Calculated properties

Compound, Symmetry, System, Theory, Result
NaLiZnO2, C2/m, "(100) face, 10.5 Å slab", hybrid DFT (HSE06), calculated band-gap energy 3.39 eV
Ca9In4, I4/m, "(101) face, 9.8 Å slab", hybrid DFT (HSE06), workfunction 2.57 eV